DFT results

compound & space group & theory & DOS near E$_{F}$ (about ±0.4 eV) [states/eV per atom] \\
\hline
GaS$_{4}$Zr$_{2}$ & P2/m & MS1 & 0.309 \\